DFT results

1. orthorhombic Sr3In4Pb (Cmcm), (010) facet, outermost layer 2 Sr, subsurface 2 In: r²SCAN displacement of surface strontium atoms away from the middle of the slab 0.00 Å
2. orthorhombic HfSi (Cmcm), (111) facet, outermost layer Si, subsurface Hf: r²SCAN displacement of surface silicon atoms away from the middle of the slab 0.12 Å
3. trigonal PtB (P-3m1), (10-10) facet, outermost layer PtB, subsurface PtB: r²SCAN displacement of surface platinum atoms away from the middle of the slab -0.16 Å, displacement of surface boron atoms away from the middle of the slab -0.15 Å
4. hexagonal Sc2Al (P6_3/mmc), (11-20) facet, outermost layer Sc2Al, subsurface Sc2Al: r²SCAN displacement of surface aluminum atoms away from the middle of the slab -0.09 Å
5. tetragonal SrPd2Si2 (I4/mmm), (101) facet, outermost layer half a plane of Sr, subsurface Pd: r²SCAN displacement of surface strontium atoms away from the middle of the slab -0.08 Å
6. rhombohedral Sn3GeTe4 (R3m), (11-20) facet, outermost layer half a plane of Sn2Te2, subsurface SnGeTe2: r2SCAN+rVV10 displacement of surface tin atoms away from the middle of the slab -0.25 Å, displacement of surface tellurium atoms away from the middle of the slab -0.29 Å
7. trigonal SrBiTaO6 (P-31c), (10-12) facet, outermost layer 2 O, subsurface O: r²SCAN displacement of surface oxygen atoms away from the middle of the slab -0.06 Å
8. Sc2V3O8 (P-1), (010) surface, ending in O over O and ScV: r2SCAN+U displacement of surface oxygen atoms away from the middle of the slab 0.08 Å
9. orthorhombic Pd5Ga3 (Pbam), (201) facet, outermost layer PdGa, subsurface Pd: r²SCAN displacement of surface palladium atoms away from the middle of the slab -0.10 Å, displacement of surface gallium atoms away from the middle of the slab -0.01 Å
10. rhombohedral Li2BaMg2Si2 (R-3m), (01-12) facet, outermost layer half a plane of Ba, subsurface Li: r²SCAN displacement of surface barium atoms away from the middle of the slab -0.27 Å
11. tetragonal Rb2Cu2TiS4 (P4_2/mcm), (101) facet, outermost layer S, subsurface S: r²SCAN displacement of surface sulfur atoms away from the middle of the slab -0.06 Å
12. Cu3Au-type HfIr3, (111) facet, outermost layer HfIr3, subsurface HfIr3: r²SCAN displacement of surface iridium atoms away from the middle of the slab -0.08 Å, displacement of surface hafnium atoms away from the middle of the slab -0.03 Å
13. monoclinic Al2Ge2O7 (P2_1/c), (010) facet, outermost layer 2 O, subsurface Al: r²SCAN displacement of surface oxygen atoms away from the middle of the slab -0.03 Å
14. tetragonal Ti4TaN4 (I4/m), (001) facet, outermost layer Ti4TaN4, subsurface Ti4TaN4: r²SCAN displacement of surface titanium atoms away from the middle of the slab -0.13 Å, displacement of surface nitrogen atoms away from the middle of the slab 0.09 Å, displacement of surface tantalum atoms away from the middle of the slab -0.06 Å
15. Sc2Se3 (Fddd), (103) surface, ending in Sc2Se3 over Sc2Se3: r²SCAN displacement of surface scandium atoms away from the middle of the slab -0.17 Å
16. Ba3Zn4Si2 (C2/m), (001) surface, ending in Zn over Ba: r²SCAN displacement of surface zinc atoms away from the middle of the slab -0.32 Å
17. monoclinic Ti4Ge3Si (P2_1/m), (100) facet, outermost layer 2 Ti, subsurface 2 Ge: r²SCAN displacement of surface titanium atoms away from the middle of the slab -0.23 Å
18. orthorhombic KClO3 (Pnma), (011) facet, outermost layer O, subsurface O and Cl: r²SCAN displacement of surface oxygen atoms away from the middle of the slab 0.13 Å
19. orthorhombic Y3Pt (Pnma), (010) facet, outermost layer Y, subsurface YPt: r²SCAN displacement of surface yttrium atoms away from the middle of the slab -0.19 Å
20. hexagonal Sr3Ru(CN)3 (P6_3/m), (0001) facet, outermost layer Sr3Ru(CN)3, subsurface Sr3Ru(CN)3: r²SCAN displacement of surface strontium atoms away from the middle of the slab -0.17 Å, displacement of surface ruthenium atoms away from the middle of the slab -0.02 Å, displacement of surface carbon atoms away from the middle of the slab 0.07 Å, displacement of surface nitrogen atoms away from the middle of the slab 0.14 Å
21. orthorhombic CdSiN2 (Pna2_1), (100) facet, outermost layer N, subsurface CdSi: r²SCAN displacement of surface nitrogen atoms away from the middle of the slab -0.02 Å
22. C54 TiGe2 (Fddd), (131) facet, outermost layer TiGe2, subsurface TiGe2: r²SCAN displacement of surface germanium atoms away from the middle of the slab 0.03 Å, displacement of surface titanium atoms away from the middle of the slab -0.22 Å
23. tetragonal BaSe3 (P-42_1m), (001) facet, outermost layer 2 Se, subsurface Se: r2SCAN+rVV10 displacement of surface selenium atoms away from the middle of the slab -0.09 Å
24. monoclinic C4H6ClCuN10 (P2/c), (010) facet, outermost layer Cl, subsurface half a plane of H and 2 C: r2SCAN+rVV10 displacement of surface chlorine atoms away from the middle of the slab 0.01 Å